Simulation summary

With GGA-PBEsol, we obtain for Sr3Cd2InAl6Sb3 [P31m] a N(E) within ~0.4 eV of EF of 0.323 states/eV per atom.

Calculations on a (11-20)-oriented rhombohedral La2CCl surface [R-3m] (7.6-Å-thick slab) with SevenNet-l3i5 (machine-learned potential) yield a surface energy of 0.4 J/m^2.

Calculations on substitutional Cd on the Au site in rhombohedral LiAuF6 (lithium gold fluoride) [R-3] (1 in every 4 substituted) with PBEsol+U yield a computed widest gap in the density of states around EF of 1.002 eV and a computed energy gap between occupied and unoccupied states of 0.000 eV.

Calculations on a (110)-oriented thortveitite-type Cd2As2O7 surface [C2/m] (5.6-Å-thick slab) with PBE0@PBE yield an ionization energy of 9.2 eV.

Calculations on the (11-20) surface of 2H-SiC [P63mc] (9.2 Å film, hydrogen-capped) with SevenNet-l3i5 (machine-learned potential) yield a surface energy referenced to the bulk and molecular H2 of -0.103 J/m^2.

Calculations on a neutral Si vacancy defect (6-fold site) in orthorhombic Ge3Si3N8 [Imm2] (28-atom supercell, referenced to the pure elements) with r²SCAN (remark: doubtful: it includes the strain energy of another functional's geometry) yield a ΔEf of 8.7 eV.

With revPBE, we obtain for the (10-10) surface of hexagonal WAs (tungsten arsenide) [P63mc] (7.9-Å-thick slab) (remark: doubtful: it includes the strain energy of another functional's geometry) a surface energy of -0.1 J/m^2.

With DFT-LDA, we obtain for rhombohedral BeZn3S3Se [R3m] (remark: doubtful: it includes the strain energy of another functional's geometry) an E_form of -0.8 eV atom⁻¹.